Calculated properties

YTaO4 (0 1 0) surface (space group P21/c), thickness t = 4.9 Å
functional: revTPSS
conduction band minimum below the vacuum level: 3.1 eV

WMo (space group C2/m), V_{W} (q = 0) (next to 2 Mo and 6 W), periodic cell with 24 atoms
functional: r²SCAN
mean outward displacement of first-shell atoms from the defect site: -0.016 Å
largest host-atom relaxation distance: 0.036 Å

CsCl-type RuTi (1 1 0) surface, thickness t = 10.9 Å
functional: r²SCAN
work function Φ: 4.6 eV

rock salt PbSe (space group Fm-3m), V_{Se} (q = 0), periodic cell with 32 atoms
functional: r²SCAN
calculated E_gap (HOMO-LUMO): 0.000 eV

Cd3S2Se (space group Cm)
functional: PBE+D3(BJ)
heat of formation: -0.6 eV atom⁻¹

TiTaW2 (0 1 0) surface (space group Cmm2), thickness t = 9.2 Å
functional: GGA-PBE
average distance from each atom to its closest neighbor: 2.722 Å
distance between the top and bottom atomic planes of the slab: 6.930 Å
shortest interatomic contact: 2.699 Å

orthorhombic ZnSb (space group Pbca), (001) surface, 4.0 Å film
functional: r²SCAN
conduction band minimum below the vacuum level: 3.6 eV

TiO2(B), N_{O} (site 3 of 4), 12.5% N-doped
functional: GGA-PBE
a: 12.29 Å
unit-cell edge length b: 3.744 Å
c: 6.723 Å
average distance from the dopant site to its 2 nearest neighbors: 1.888 Å
volume change per atom: 1.720 %

wurtzite CdS (11-20) surface, thickness t = 8.4 Å
functional: revPBE
remark: doubtful: it includes the strain energy of another functional's geometry
surface formation energy: 0.3 J m⁻²

La3LuO6 (space group Cm)
functional: GGA-PBE
heat of formation: -3.5 eV atom⁻¹

Ti7C2N5 (space group C2/m), (001) surface, 13.2 Å film
functional: RPBE
electronic density of states near the Fermi level (within about 0.2 eV): 0.355 states/eV per atom

CrSiTe3, 2D sheet
functional: HSEsol
remark: doubtful: the k-points may have missed a band edge, or a crossing of bands
conduction band minimum below the vacuum level: 4.1 eV